Compound, Symmetry, Case, Theory, DOS within ~0.4 eV of E_F [states/eV per atom]
NiAgCu2, I4/mmm, "neutral H interstitial defect, periodic cell with 32 atoms", GGA-PBEsol, 0.568